Computed values

formula; system; method; remark; core-level P 2p3/2 binding energy (from the vacuum level of the adsorbate-free surface, calibrated to one measured line) [eV]
non-crystalline SiO2 carrying 4.1 OH per nm² of surface; "P atom (in ClP; bonded to Cl, and to 2 O of the surface) of the adsorbed product of the step O-H* + O-PCl2* → (O)2PCl* + HCl (earlier: PCl3 binds at O-H and loses Cl as HCl), adsorbed at a surface density of 0.69 × 10¹⁴ per cm²"; HSE06 ΔSCF on r2SCAN+rVV10 geometries; "its lab check passed, but had no case like this; one small patch, and a learned potential made the glass; the surface is metastable, as it has a lower form; the product may have lower forms"; 139.47
hydroxylated (-111) surface of monoclinic ZrO2 with 4.5 bridging OH groups per nm²; P atom (bonded to 3 H, and to Zr of the surface) of intact adsorbed PH3, adsorbed at a surface density of 0.75 × 10¹⁴ per cm²; PBEsol ΔSCF on r2SCAN+rVV10 geometries; its lab check passed, but had no case like this; 136.10